First-principles data

According to DFT (LDA), Ge1 O4 Zr1 in P21/m has a ΔH_f of -2.84 eV per atom.
At the PET-OMAD-S (machine-learned potential) level, O6 Si2 Zr1 in C222 (biaxial ε_∥ = -1.5%, (100) plane) shows an E(ε) − E(0) of 3.005 meV per atom and a direction-averaged in-plane stress σ_ip (positive for tension) of -1.806 GPa.
At the DFT-PBE level, Ba2TiTaO6 in P4/mmm (-2% biaxial strain in the (110) plane) shows a theoretical electronic band gap of 0.00 eV.
According to DFT (r2SCAN), Zr3Al3C5 in P63/mmc (at 3 GPa) has a theoretical electronic band gap of 0.00 eV. As measured, Zr3Al3C5 (P63/mmc) at ambient pressure has a band gap of 0 eV (metallic, no gap).
According to mBJ, orthorhombic Ag2SO4 in Fddd (-2% biaxial strain in the (100) plane) has a theoretical min. direct gap of 3.591 eV.
At the rigid-ion Morse (force field) level, rock-salt barium oxide shows a Voigt–Reuss–Hill shear modulus of 29.22 GPa, an E_Hill of 74.94 GPa, a C11 of 137.9 GPa, a C12 of 17.12 GPa and a C44 of 17.12 GPa. Experiment gives BaO (Fm-3m) a shear modulus of 36 GPa (298 K), a C11 of 125.7 GPa (single crystal, 293 K, ultrasonic), a C12 of 48.1 GPa (single crystal, 293 K, ultrasonic) and a C44 of 34.4 GPa (cubic, single crystal, 298 K).
At the DFT (r2SCAN) level, ordered TiNiGe0.5Si0.5 in P21/m (biaxial ε_∥ = +0.5%, (010) plane) shows a first-shell Ni bond distance (max.) of 3.009 Å and a strain along the (010) plane normal of -0.454 %.
At the DFT-PBE level, an atomically thin sheet of manganese(III) chloride shows a largest local magnetic moment (spin contribution) of 3.716 μB.